CCSD(T)//ωB97X-D3(BJ) predicts that the dipolar dissociation (DD) channel e⁻ + GaH3(OH2) → H⁻ + [GaH2(OH2)]⁺ + e⁻ (gas phase) (remark: not checked against measurements) has a thermodynamic energy threshold E_thr at 0 K of 8.58 eV. HSE06 on r2SCAN+rVV10 geometries predicts that tetragonal (P42/nmc) ZrO2 doped with 18.8 at.% Ce (cation basis) (zero external stress, random alloy modelled by one Zr26Ce6O64 SQS) (remark: not checked against measurements) has a theoretical Eg (counting any defect levels) of 4.03 eV.